Computed values

crystal & case & theory & remark & F 1s binding energy (referenced to the vacuum level of the adsorbate-free surface, calibrated to one measured line) [eV] \\
\hline
hydroxylated (001) face of monoclinic-phase HfO₂ bearing 7.6 bridging OH groups per square nanometer & F atom (bonded to 2 Hf of the surface) of reacted MoF6 (split into F5MoO (with O from the slab, on Hf) and F (on Hf)), coverage 0.95 per nm² & PBEsol ΔSCF on r2SCAN+rVV10 geometries & its lab check passed, but had no case like this; other products may be lower & 690.52 \\